First-principles data

At the r²SCAN level, Ti2Co5ZnB2 (P4/mbm) shows a mean atoms-in-molecules (AIM) charge on Ti of 1.52 e, a mean atoms-in-molecules (AIM) charge on Co of -0.40 e, a mean atoms-in-molecules (AIM) charge on Zn of 0.03 e and a mean atoms-in-molecules (AIM) charge on B of -0.54 e.